DFT results

| formula | symmetry | functional | remark | highest optical phonon frequency at Γ [cm⁻¹] |
|---|---|---|---|---|
| AuCu₂Pt | F4̄3m | EAM (force field) | without LO-TO splitting | 195 |